First-principles data

Task: estimate the HSE06 result for CuMnO2 (P-1) (at 2.5 GPa).
Answer: net spin moment 0.00 Bohr magnetons per atom

Q: What does PET-OMat-S (machine-learned potential) give for TiCoGe (P-62m) (-1.2% biaxial strain in the (11-20) plane)?
A: The strain energy is 3.425 meV atom⁻¹ and the average in-plane normal stress (+ tensile, − compressive) is -3.344 GPa.